Computed values

1. abstraction reaction TaI<sub>5</sub> + H → TaI<sub>4</sub> + HI in the gas phase: CCSD(T)//ωB97X-D3(BJ) (remark: the same calculation in ωB97M-V missed its lab check on transition metals' reaction enthalpies; strong spin-orbit coupling is left out) molar reaction enthalpy Δ<sub>r</sub>H at T = 298 K -112.3 kJ mol⁻¹
2. metathesis reaction Al(CH<sub>3</sub>)<sub>2</sub>Cl + AlH<sub>3</sub> → AlH(CH<sub>3</sub>)Cl + AlH<sub>2</sub>(CH<sub>3</sub>) in the gas phase: PW6B95-D3(BJ)//ωB97X-D3(BJ) (remark: not checked against measurements) molar reaction enthalpy Δ<sub>r</sub>H at T = 298 K 3.6 kJ mol⁻¹
3. gas-phase reaction MoHCp(CO)3 → MoCp(CO)3 + H: PBE0-D3(BJ) (remark: not checked against measurements) enthalpy change for the reaction at 298 K 274.8 kJ mol⁻¹, entropy of reaction at 298 K and 1 bar 108 J/(mol K)
4. abstraction reaction Zn(C<sub>2</sub>H<sub>5</sub>)<sub>2</sub> + Cl → Zn(C<sub>2</sub>H<sub>4</sub>)(C<sub>2</sub>H<sub>5</sub>) + HCl in the gas phase: ωB97M-V//ωB97X-D3(BJ) molar reaction enthalpy Δ<sub>r</sub>H at T = 298 K -42.4 kJ mol⁻¹, Gibbs free energy of the products relative to the reactants at 100 °C and 1 bar -51.6 kJ mol⁻¹, Gibbs free energy of the products relative to the reactants at 200 °C and 1 bar -54.3 kJ mol⁻¹, Gibbs free energy of the products relative to the reactants at 300 °C and 1 bar -57.2 kJ mol⁻¹, Gibbs free energy of the products relative to the reactants at 400 °C and 1 bar -60.1 kJ mol⁻¹
5. the gas-phase reaction Al(CH3CH(CH2)CH3)2(Me-amd) → AlH(CH3CH(CH2)CH3)(Me-amd) + CH3C(CH2)CH3, Me-amd: N,N'-dimethylacetamidinate: CCSD(T)//PBE0-D3(BJ) (remark: not checked against measurements) enthalpy change for the reaction at 298 K 102.2 kJ mol⁻¹
6. gas-phase reaction Ru(Me-amd)2(CO)2 → Ru(Me-amd)(CH3)(CO)2 + CH3NCNCH3, Me-amd: N,N'-dimethylacetamidinate: ωB97M(2)//PBE0-D3(BJ) (remark: not checked against measurements) enthalpy change for the reaction at 298 K 216.2 kJ mol⁻¹
7. gas-phase reaction Al(Me-amd)(CH3)2 → AlH(CH3)2 + CH3NC(CH3)NCH2, Me-amd: N,N'-dimethylacetamidinate: rev-vdW-DF2//PBE0-D3(BJ) (remark: the same calculation in ωB97M-V missed its lab check) enthalpy change for the reaction at 298 K 301.7 kJ mol⁻¹
8. gas-phase reaction CH3C(CH2)NH2 → CH2C(CH2)NH2 + H: ωB97M-V//PBE0-D3(BJ) (remark: not checked against measurements) enthalpy change for the reaction at 298 K 375.8 kJ mol⁻¹
9. metathesis reaction SiHCl<sub>3</sub> + BCl<sub>3</sub> → SiCl<sub>4</sub> + BHCl<sub>2</sub> in the gas phase: PBE0-D3(BJ)//ωB97X-D3(BJ) (remark: not checked against measurements) molar reaction enthalpy Δ<sub>r</sub>H at T = 298 K -11.4 kJ mol⁻¹
10. gas-phase reaction TeH(NEt2) → TeH(NHEt) + C2H4: CCSD(T)//PBE0-D3(BJ) (remark: not checked against measurements) ΔH(298 K) of reaction 75.1 kJ mol⁻¹
11. gas-phase reaction Ru(dmbd)(CO)3 → Ru(dmbd)(CO)2 + CO, dmbd: 2,3-dimethylbutadiene: CCSD(T)//PBE0-D3(BJ) (remark: the same calculation in ωB97M-V missed its lab check) enthalpy change for the reaction at 298 K 167.0 kJ mol⁻¹
12. the gas-phase reaction cyclo[CH(CH(CH3)2)CH2CH2CH(CH3)CH2CH2] → cyclo[C(CH3)CH2CH2CH(CH(CH3)2)CH2CH] + H2: PBE0-D3(BJ) (remark: not checked against measurements) enthalpy change for the reaction at 298 K 115.2 kJ mol⁻¹, entropy of reaction at 298 K and 1 bar 136 J/(mol K)
13. gas-phase reaction Sc(iPr-amd)3 + H2O → Sc(OH)(iPr-amd)2 + HiPr-amd, iPr-amd: N,N'-diisopropylacetamidinato: ωB97M(2)//PBE0-D3(BJ) (remark: not checked against measurements) ΔH(298 K) of reaction 33.7 kJ mol⁻¹
14. gas-phase reaction Hf(N(CH3)2)4 → Hf(N(CH3)2)3 + N(CH3)2: ωB97M(2)//PBE0-D3(BJ) (remark: not checked against measurements) enthalpy change for the reaction at 298 K 397.7 kJ mol⁻¹
15. gas-phase protolysis Rh(Me-amd)(CO)2 + HI → RhI(CO)2 + HMe-amd, HMe-amd: N,N'-dimethylacetamidine, Me-amd: N,N'-dimethylacetamidinate: ωB97M-V//ωB97X-D3(BJ) (remark: this method missed its lab check on transition metals' reaction enthalpies) molar reaction enthalpy Δ<sub>r</sub>H at T = 298 K 15.9 kJ mol⁻¹, Gibbs free energy of the products relative to the reactants at 100 °C and 1 bar -0.2 kJ mol⁻¹, Gibbs free energy of the products relative to the reactants at 200 °C and 1 bar -5.2 kJ mol⁻¹, Gibbs free energy of the products relative to the reactants at 300 °C and 1 bar -10.2 kJ mol⁻¹, Gibbs free energy of the products relative to the reactants at 400 °C and 1 bar -15.1 kJ mol⁻¹
16. the gas-phase reaction GaBr3 + H2O → GaBr2(OH) + HBr: r²SCAN-D4//PBE0-D3(BJ) (remark: not checked against measurements) ΔH(298 K) of reaction 59.3 kJ mol⁻¹
17. the gas-phase reaction W(OiPr)6 → W(OH)(OiPr)5 + propene: ωB97M(2)//PBE0-D3(BJ) (remark: not checked against measurements) ΔH(298 K) of reaction 84.8 kJ mol⁻¹
18. the gas-phase reaction CH3N(CH3)CH2CHCH2 → CH3N(CH3)CHCHCH2 + H: CCSD(T)//PBE0-D3(BJ) (remark: not checked against measurements) enthalpy change for the reaction at 298 K 332.6 kJ mol⁻¹
19. the gas-phase reaction Nb(CH3O)5 → NbH(CH3O)4 + HCHO: PBE0-D3(BJ) (remark: not checked against measurements) enthalpy change for the reaction at 298 K 211.8 kJ mol⁻¹, entropy of reaction at 298 K and 1 bar 157 J/(mol K)
20. gas-phase reaction Al(CH3CH(CH2)CH3)Br2 → Al(CH3)Br2 + CH3CHCH2: ωB97M-V//PBE0-D3(BJ) in PySCF (remark: not checked against measurements) enthalpy change for the reaction at 298 K 82.0 kJ mol⁻¹
21. gas-phase addition pathway from RuO<sub>4</sub> + CH<sub>3</sub>OH to RuO<sub>2</sub>(OHCH<sub>2</sub>O)(OH): PW6B95-D3(BJ)//ωB97X-D3(BJ) (remark: not checked against measurements) molar reaction enthalpy Δ<sub>r</sub>H at T = 298 K -214.1 kJ mol⁻¹
22. gas-phase reaction Al(CH3CH(CH2)CH3)2(dmap) → Al(dmap) + CH3CH(CH3)CH2CH2CH(CH3)CH3, dmap: 1-dimethylamino-2-propoxide: ωB97M-V//PBE0-D3(BJ) (remark: not checked against measurements) enthalpy change for the reaction at 298 K 143.7 kJ mol⁻¹
23. the gas-phase reaction MoCp(allyl)(CO)2 + H2 → MoCpH(CO)2 + propene: r²SCAN-D4//PBE0-D3(BJ) (remark: not checked against measurements; a ground state's spin is unsure) ΔH(298 K) of reaction 140.0 kJ mol⁻¹
24. gas-phase reaction InMe2(NiPr2) → InHMe2 + iPrN=CMe2: PBE0-D3(BJ) (remark: not checked against measurements) ΔH(298 K) of reaction 88.8 kJ mol⁻¹, entropy of reaction at 298 K and 1 bar 193 J/(mol K)
25. gas-phase reaction SiMe3(OEt) + NH3 → SiMe3(NH2) + EtOH: ωB97M(2)//PBE0-D3(BJ) (remark: not checked against measurements) ΔH(298 K) of reaction 51.7 kJ mol⁻¹
26. the gas-phase ligand exchange MoCl4 + Al(CH3)3 → Mo(CH3)Cl3 + Al(CH3)2Cl: PW6B95-D3(BJ)//ωB97X-D3(BJ) (remark: not checked against measurements) molar reaction enthalpy Δ<sub>r</sub>H at T = 298 K -59.3 kJ mol⁻¹
27. the gas-phase reaction AlHBr2 → AlBr2 + H: r²SCAN-D4//PBE0-D3(BJ) (remark: not checked against measurements) enthalpy change for the reaction at 298 K 327.0 kJ mol⁻¹
28. the gas-phase reaction AlH2F → AlH2 + F: ωB97M(2)//PBE0-D3(BJ) (remark: not checked against measurements) enthalpy change for the reaction at 298 K 658.9 kJ mol⁻¹
29. gas-phase reaction AlH2(CH3CH(CH3)O) → AlH2(CH3) + CH3CHO: CCSD(T)//PBE0-D3(BJ) (remark: not checked against measurements) enthalpy change for the reaction at 298 K 179.1 kJ mol⁻¹
30. the gas-phase reaction InH2Et → InH3 + C2H4: CCSD(T)//PBE0-D3(BJ) (remark: not checked against measurements) ΔH(298 K) of reaction 97.9 kJ mol⁻¹
31. gas-phase reaction cyclo[CH(CH(CH3)2)CH2CH2CH(CH3)CH2CH2] → cyclo[CH(CH3)CH2CH2CH(CHCH3)CH2CH2] + CH3: r²SCAN-D4//PBE0-D3(BJ) (remark: not checked against measurements) enthalpy change for the reaction at 298 K 317.7 kJ mol⁻¹
32. oxidative addition reaction Rh(CH<sub>2</sub>CHCH<sub>2</sub>)(CO)<sub>2</sub> + SiH<sub>2</sub>Cl<sub>2</sub> → Rh(CH<sub>2</sub>CHCH<sub>2</sub>)(SiH<sub>2</sub>Cl)Cl(CO)<sub>2</sub> in the gas phase: ωB97M-V//ωB97X-D3(BJ) (remark: this method missed its lab check on transition metals' reaction enthalpies; a species has a lower, rearranged form) molar reaction enthalpy Δ<sub>r</sub>H at T = 298 K 18.6 kJ mol⁻¹, Gibbs free energy of the products relative to the reactants at 100 °C and 1 bar 84.1 kJ mol⁻¹, Gibbs free energy of the products relative to the reactants at 200 °C and 1 bar 101.9 kJ mol⁻¹, Gibbs free energy of the products relative to the reactants at 300 °C and 1 bar 119.6 kJ mol⁻¹, Gibbs free energy of the products relative to the reactants at 400 °C and 1 bar 137.1 kJ mol⁻¹